LAK gives tetragonal Si2CGe (space group P-4m2, tetragonal) (+1% uniaxial strain along [110]) an energy difference ΔE with respect to the unstrained lattice of 0.913 meV/atom and a uniaxial tensile stress (negative in compression) of 2.007 GPa. HSE06 gives rhombohedral ScSbSe3 (space group R3m, rhombohedral) a calculated smallest valence-to-conduction band gap at the same k-point of 1.099 eV.